At the RPBE on r2SCAN geometries level, a vanadium atom occupying an Al lattice site in Ni$_{2}$Al$_{3}$ (P-3m1) (lowest-energy inequivalent site) shows a V magnetic moment of 0.65 μB.